GGA-PBEsol gives CoIrMo2 in P3m1 (under biaxial strain of +0.5% in the (0001) plane) a lattice strain perpendicular to the (0001) planes of -0.346 %. GGA-PBE predicts that ZnCd4Mg2S7 in R-3m (under biaxial strain of -2% in the (0001) plane) has a lattice strain perpendicular to the (0001) planes of 1.491 %. GGA-PBE gives magnesium aluminum oxide (MgAl2O4) in R3m (under biaxial strain of -1% in the (0001) plane) a lattice strain perpendicular to the (0001) planes of 0.492 %. GGA-PBE predicts that AlTi6SiC4 in P-6m2 (under biaxial strain of +3% in the (0001) plane) has a lattice strain perpendicular to the (0001) planes of -1.509 %. GGA-PBEsol gives FeRuBi2O6 in R3 (under biaxial strain of -1% in the (0001) plane) a lattice strain perpendicular to the (0001) planes of 1.998 %. PBE+D3(BJ) predicts that indium monotelluride (InTe) in P63/mmc (under biaxial strain of -2.4% in the (0001) plane) has a lattice strain perpendicular to the (0001) planes of 1.321 %. PBE+D3(BJ) gives CaPb2I6 in P3m1 (under biaxial strain of +0.75% in the (0001) plane) a lattice strain perpendicular to the (0001) planes of -0.683 %. GGA-PBEsol predicts that ordered MgS0.5Te0.5 in P3m1 (under biaxial strain of -2% in the (0001) plane) has a lattice strain perpendicular to the (0001) planes of 2.063 %. DFT-LDA predicts that InGa4N5 in R3m (-3% biaxial strain in the (0001) plane) has a lattice strain perpendicular to the (0001) planes of 1.526 %. GGA-PBEsol gives Bi2Ni2TiSr in R3m (under biaxial strain of -0.8% in the (0001) plane) a lattice strain perpendicular to the (0001) planes of 0.938 %. GGA-PBEsol predicts that ordered Zr0.5Ti0.5N in P-6m2 (under biaxial strain of -0.75% in the (0001) plane) has a lattice strain perpendicular to the (0001) planes of 0.358 %. r²SCAN predicts that VMo3N4 in P-3m1 (-1% biaxial strain in the (0001) plane) has a lattice strain perpendicular to the (0001) planes of 0.532 %. GGA-PBEsol gives GeSi5N8 in R-3m (-1% biaxial strain in the (0001) plane) a lattice strain perpendicular to the (0001) planes of 0.263 %. GGA-PBEsol predicts that ordered Ga0.5Al0.5Sb in R3m (under biaxial strain of +1.2% in the (0001) plane) has a lattice strain perpendicular to the (0001) planes of -0.633 %. GGA-PBE gives CrFeNi2P2 in P-62m (-1.5% biaxial strain in the (0001) plane) a lattice strain perpendicular to the (0001) planes of 1.391 %. GGA-PBE predicts that GaAlCu2O4 in P-3m1 (under biaxial strain of -1% in the (0001) plane) (remark: doubtful) has a lattice strain perpendicular to the (0001) planes of 0.374 %. GGA-PBEsol gives GaInSc2O6 in P-3m1 (under biaxial strain of -0.8% in the (0001) plane) a lattice strain perpendicular to the (0001) planes of 0.498 %. GGA-PBEsol gives Al2AsSb in P3m1 (+1% biaxial strain in the (0001) plane) a lattice strain perpendicular to the (0001) planes of -0.480 %. GGA-PBE predicts that GaAl2In3Cu6O12 in P-31m (under biaxial strain of -1% in the (0001) plane) (remark: doubtful) has a lattice strain perpendicular to the (0001) planes of 0.487 %. GGA-PBE gives TaHfC2 in R-3m (under biaxial strain of -1% in the (0001) plane) a lattice strain perpendicular to the (0001) planes of 0.595 %. GGA-PBEsol gives Sn3Ag5Au4 in P3m1 (under biaxial strain of -2.4% in the (0001) plane) a lattice strain perpendicular to the (0001) planes of 2.836 %. PBE+D3(BJ) gives 1T-tantalum diselenide (under biaxial strain of -1% in the (0001) plane) a lattice strain perpendicular to the (0001) planes of 0.560 %. GGA-PBE gives GaIn2ScN4 in P3m1 (under biaxial strain of +2.4% in the (0001) plane) a lattice strain perpendicular to the (0001) planes of -1.884 %. GGA-PBEsol predicts that In2Ni3Pd in P-6m2 (under biaxial strain of -1.5% in the (0001) plane) has a lattice strain perpendicular to the (0001) planes of 1.014 %.